Simulation summary

We ran r²SCAN on NdAuAl (Pnma, no. 62) and found that its elastic constant C11 is 148 GPa, its elastic constant C12 is 48.7 GPa, its elastic constant C13 is 66.3 GPa, its elastic constant C22 is 152 GPa, its elastic constant C23 is 76.8 GPa and its elastic constant C33 is 116 GPa.
We ran r²SCAN on Ba2CuN2 (I4/mmm, no. 139) and found that its elastic constant C11 is 96.7 GPa, its elastic constant C12 is 40.6 GPa, its elastic constant C13 is 42.7 GPa, its elastic constant C33 is 134 GPa, its elastic constant C44 is 17.2 GPa and its elastic constant C66 is 37.0 GPa.
We ran r²SCAN on Sc4Rh3Ir (I4/mmm) and found that its elastic constant C11 is 246 GPa, its elastic constant C12 is 116 GPa, its elastic constant C13 is 112 GPa, its elastic constant C33 is 249 GPa, its elastic constant C44 is 63.9 GPa and its elastic constant C66 is 62.8 GPa.
When C10H10CdCl4N2 (C2/c, no. 15) is calculated with r2SCAN+rVV10, the elastic constant C11 is 40.1 GPa, the elastic constant C12 is 16.3 GPa, the elastic constant C13 is 31.9 GPa, the elastic constant C22 is 53.1 GPa, the elastic constant C23 is 16.4 GPa and the elastic constant C33 is 47.1 GPa.
We ran r²SCAN on KTiS2 (R-3m, no. 166) and found that its elastic constant C11 is 113 GPa, its elastic constant C12 is 29.0 GPa, its elastic constant C13 is 32.7 GPa, its elastic constant C33 is 116 GPa, its elastic constant C44 is 39.9 GPa and its elastic constant C14 is 14.9 GPa.
When Sr3Au4Al2 (C2/m, no. 12) is calculated with r²SCAN, the elastic constant C46 is -6.2 GPa.
When edgarbaileyite (Hg6Si2O7) is calculated with r²SCAN, the elastic constant C46 is 5.9 GPa.
When Mn2FeAlO6 (P1, no. 1) is calculated with r2SCAN+U, the elastic constant C44 is 66.0 GPa, the elastic constant C55 is 93.3 GPa, the elastic constant C66 is 67.2 GPa, the elastic constant C14 is 32.8 GPa, the elastic constant C15 is 8.9 GPa and the elastic constant C16 is 0.0 GPa.
We ran r²SCAN on SrLa3In4 (P4/mmm, no. 123) and found that its elastic constant C11 is 88.2 GPa, its elastic constant C12 is 9.7 GPa, its elastic constant C13 is 40.2 GPa, its elastic constant C33 is 58.6 GPa, its elastic constant C44 is 37.4 GPa and its elastic constant C66 is 11.1 GPa.
We ran r²SCAN on RbCaFe4As4 (P4/mmm, no. 123) and found that its elastic constant C11 is 94.0 GPa, its elastic constant C12 is 31.2 GPa, its elastic constant C13 is 30.4 GPa, its elastic constant C33 is 61.5 GPa, its elastic constant C44 is 17.7 GPa and its elastic constant C66 is 36.6 GPa.
When Cs3LaI6 (P4_2/m, no. 84) is calculated with r2SCAN+rVV10, the elastic constant C11 is 23.6 GPa, the elastic constant C12 is 8.5 GPa, the elastic constant C13 is 7.7 GPa, the elastic constant C33 is 20.8 GPa, the elastic constant C44 is 5.8 GPa and the elastic constant C66 is 6.7 GPa.
When NdIrGe (Pnma, no. 62) is calculated with r²SCAN, the elastic constant C11 is 173 GPa, the elastic constant C12 is 89.6 GPa, the elastic constant C13 is 95.3 GPa, the elastic constant C22 is 206 GPa, the elastic constant C23 is 127 GPa and the elastic constant C33 is 180 GPa.